## α-cristobalite SiO₂(101) with 4.9 Q³ silanols/nm², surface O atom (bonded to Si, and to Hf of the adsorbate; level with the adsorbate-free surface's top heavy atom) beside the adsorbed product of the step O-Hf(MeCp)2(OMe)* + O3 → O-Hf(MeCp)(OMe)(MeCpO3)* (earlier: Hf(MeCp)2Me(OMe) binds at O-H and loses Me as CH4), coverage 0.61 per nm²
r²SCAN ΔSCF on r²SCAN+rVV10 geometries results
remark: its lab check passed, but had no case like this; the product may have lower forms
O 1s core ionization energy (relative to the vacuum level of the surface with no adsorbate, calibrated using one experimental peak): 536.66 eV
binding energy offset of the oxygen 1s photoemission peak from the substrate's own peak: -1.31 eV
initial-state component of the O 1s binding energy shift with respect to the substrate line: -0.59 eV
screening component of the substrate-referenced oxygen 1s binding-energy shift: -0.72 eV